Computed values

When a neutral V-on-Mo antisite (next to 6 Te) in Mo2V2S5Te3 [P3m1] (36-atom cell, from the pure elements) is calculated with MACE-MPA-0 (machine-learned potential) (remark: doubtful: it includes the strain energy of another functional's geometry), the formation energy is -0.02 eV.

We ran BEEF-vdW on a neutral Ti monovacancy (VTi) (next to 5 C and 1 N) in tetragonal Ti₂NbC₂N [I4mm] (simulation box of 30 atoms) and found that its density of states within about 0.4 eV of the Fermi level is 0.303 states/eV per atom.

We ran r2SCAN+rVV10 on tetragonal Ni₃Pt₅Si₈Ge₈ [I4/mmm] (remark: doubtful: it includes the strain energy of another functional's geometry) and found that its formation energy is -0.30 eV/atom.

We ran r2SCAN on a neutral Se monovacancy (VSe) (site 7 of 8) in triclinic Cu₄Ga₃AlSe₈ [P1] (32-atom supercell, elemental reference states) (remark: doubtful: it includes the strain energy of another functional's geometry) and found that its formation energy is 3.13 eV.

We ran CHGNet 0.3.0 (machine-learned potential) on Cr2PtRh5 [Fmm2] (close pair) and found that its interaction energy of the pair (negative for attraction) is 0.030 eV.

When the (10-10) surface of Sc3Cu4Si2 [P-62m] (11.0 Å film) is calculated with r2SCAN, the density of states within about 0.2 eV of the Fermi level is 0.535 states/eV per atom.

When a neutral Pb-on-In antisite defect (PbIn) in a sheet of In₂PbF₄ (28-atom supercell, elemental reference states) is calculated with PET-OMat-S (machine-learned potential), the formation energy is 1.09 eV.

When the (11-20) surface of Hf4InC2Sb [P-6m2] (8.3 Å film) is calculated with LDA (remark: doubtful: it includes the strain energy of another functional's geometry), the surface energy is 2.35 J/m2.

When a (0 1 0)-oriented surface of orthorhombic ScZr₄In [Cmmm] (7.1 Å slab) is calculated with HSE06, the calculated band gap is 0.00 eV.

We ran SG4 on a (112̄0)-oriented surface of trigonal MgCd₂STe₂ [P3m1] (4.4 Å slab) and found that its electron affinity is 3.31 eV.

When a (1 0 0)-oriented surface of tetragonal Zr₂AgAl₂ [P4/mbm] (9.9 Å slab) is calculated with HSE06, the work function is 3.80 eV.

We ran PET-OMAD-S (machine-learned potential) on monoclinic Pb₄SSeTe₂ [Cm] and found that its formation energy is -0.44 eV/atom.

When trigonal Cd₂Zn₂SeTe₃ [P3m1] is calculated with HSE06, the calculated widest gap near the Fermi level is 1.063 eV and the calculated gap between filled and empty levels is 1.063 eV.

When a (1 0 0)-oriented surface of monoclinic CsCaMnCl₆ [C2] (3.5 Å slab) is calculated with r2SCAN, the surface energy is 0.18 J/m2.

We ran PET-MAD-S 1.6+D3(BJ) (machine-learned potential) on cubic Fr₂KYBr₆ [Fm3̄m] and found that its bulk modulus is 14 GPa.

When Sc15Mo3N16F2 [C2] (middle pair) is calculated with r2SCAN+SOC, the density of states within about 0.4 eV of the Fermi level is 0.278 states/eV per atom.

We ran LDA on a neutral Ga-on-In antisite defect (GaIn) (site 4 of 7) in monoclinic In₇GaP₇Sb [Cm] (simulation box of 32 atoms) and found that its calculated gap between filled and empty levels is 0.041 eV.

When a neutral Ti-on-Nb antisite defect (TiNb) in trigonal K₃TiNb₂O₉ [P3̄m1] (simulation box of 30 atoms) is calculated with PBEsol, the density of states within about 0.4 eV of the Fermi level is 0.445 states/eV per atom.

We ran MEAM (force field) on a (101̄0)-oriented surface of hexagonal Ti₂Al [P6̄2m] (13.0 Å slab) and found that its surface energy is 1.90 J/m2.

We ran r2SCAN on a (0 1 0)-oriented surface of monoclinic InGaS₂ [P2₁/m] (9.2 Å slab) and found that its electron affinity is 3.53 eV.

We ran SOGGA11 on substitutional Mg on the Ti site (MgTi) in cubic Laves phase TiCo₂ (1 in every 8 substituted) and found that its substitution energy is 0.82 eV.

When Co substituting for Al in chalcopyrite AgAlSe2 [I-42d] (25% Co) is calculated with r2SCAN, the lattice constant a is 5.951 Å, the lattice constant c is 10.98 Å, the mean distance from the doped site to its 4 nearest neighbours is 2.373 Å and the change in volume per atom is -1.288 %.

When a (1 1 0)-oriented surface of tetragonal ScZrZn₂ [P4/mmm] (11.5 Å slab) is calculated with BLYP, the calculated band gap is 0.00 eV.

When a (1 1 1)-oriented surface of cubic Y₆In₂N [Fm3̄m] (11.1 Å slab) is calculated with PBEsol, the surface energy is 1.13 J/m2.

We ran HSE06 on a (1 0 0)-oriented surface of tetragonal CaGa₂SiN₄ [I4̄2m] (4.9 Å slab) and found that its calculated band gap is 1.20 eV.

When Lu substituting for Ag in chalcopyrite AgAlS2 [I-42d] (1 in 8) is calculated with PBEsol, the substitution energy is 0.32 eV.

We ran HISS on a (101̄0)-oriented surface of trigonal Mn₂Fe₃Al₄ [P3̄m1] (3.5 Å slab) and found that its density of states within about 0.2 eV of the Fermi level is 0.251 states/eV per atom, its spin polarisation near the Fermi level is -14.66 % and its largest spin moment on one atom is 4.149 μB.

When Y substituting for Ca (site 3 of 5) in SrCa11 [P4/mmm] (1 in 22) is calculated with r2SCAN, the substitution energy is 0.49 eV.

We ran SOGGA on the (100) surface of Ru2AlP [Cmcm] (6.1 Å film) (remark: doubtful: it includes the strain energy of another functional's geometry) and found that its surface energy is 2.43 J/m2.

When Zn substituting for Sn in Ca3PtGa3Sn2 [P31m] (1 in 6) is calculated with HSE06, the density of states within about 0.4 eV of the Fermi level is 0.297 states/eV per atom.

When a (1 1 0)-oriented surface of triclinic LiCdBO₃ [P1̄] (4.4 Å slab) is calculated with r2SCAN+D3(BJ), the calculated smallest direct gap is 2.988 eV.

When substitutional Sc on the Ba site (ScBa) in tetragonal BaO₂ (with 12.5% scandium) is calculated with MN15-L, the net spin moment of the cell is 1 μB and the largest spin moment on one atom is 0.691 μB.